First-principles data

With r2SCAN meta-GGA, we obtain for Hf4ZrC5 [#87] an elastic stiffness C16 of 8.2 GPa. Calculations on BaNb2N4 [#9] with r2SCAN meta-GGA yield a ⟨V_Bader⟩(Ba) of 28.6 Å³, a ⟨V_Bader⟩(Nb) of 12.5 Å³ and a ⟨V_Bader⟩(N) of 20.4 Å³.